Calculated properties

We ran r2SCAN on amorphous indium zinc oxide (In:Zn = 1:2 in atomic ratio) with interstitial hydrogen (-1 charge state, OH with O bonded to Zn (2.09 Å) and In×2 (2.15/2.16 Å), d(H···O) = 1.67 Å to the next O) (remark: a learned potential made the glass; this method's wavenumbers just missed their lab check) and found that its O-H stretching vibration wavenumber without anharmonic correction is 3058 cm-1, its r(O–H) is 0.995 Å and its Bader charge on H is 0.62 e.
We ran r2SCAN on interstitial H in amorphous In-Ga-Zn oxide (In:Ga:Zn = 1:3:2) (charge -1, as a hydroxyl whose O is bonded to Ga at 1.98 Å, Ga at 2.14 Å, In at 2.26 Å, with the next O 2.22 Å from H) (remark: a learned potential made the glass; this method's wavenumbers just missed their lab check) and found that its O-H stretching vibration wavenumber without anharmonic correction is 3611 cm-1, its r(O–H) is 0.973 Å and its Bader charge on H is 0.61 e.
When interstitial H in a-InGaZnO4 cooled at a rate of 3 K ps⁻¹ (charge state q = -1, hydroxyl with r(O–In) = 2.18, 2.26 Å and r(H···O) = 1.89 Å to the next O) is calculated with r2SCAN (remark: a learned potential made the glass; this method's wavenumbers just missed their lab check), the O-H stretching vibration wavenumber without anharmonic correction is 3513 cm-1, the r(O–H) is 0.975 Å and the Bader charge on H is 0.57 e.
We ran r2SCAN on amorphous indium gallium oxide (In:Ga = 1:1 in atomic ratio) with interstitial hydrogen (charge state q = -1, hydroxyl with r(O–Ga) = 1.88, 1.96 Å and r(H···O) = 1.55 Å to the next O) (remark: a learned potential made the glass; this method's wavenumbers just missed their lab check) and found that its O-H stretching vibration wavenumber without anharmonic correction is 2902 cm-1, its r(O–H) is 1.002 Å and its Bader charge on H is 0.63 e.